DFT results

compound  space group  system  theory  remark  result
Ti₂Ge  I4/mmm, No. 139  (001) slab, slab thickness = 7.1 Å  TM  doubtful: it includes the strain energy of another functional's geometry  surface formation energy 1.88 J/m²
TaRh₇  Fm3̄m, No. 225  Fe_Rh defect (next to 12 Rh), 1 out of 28  DFT-r2SCAN  -  substitution energy E_sub -0.26 eV
Ba₂Ag₄SbAs₃  P4̄m2, No. 115  neutral V_As defect (4-fold site), 30-atom supercell  DFT-HSE06  doubtful: the average over energy may be far from the value at the Fermi level itself, and can even change the other way  N(E) within ~0.4 eV of EF 0.229 states/eV per atom
Sr₂Ag  Pnma, No. 62  -  DFT-PBEsol  -  θD from the mean sound velocity 149.0 K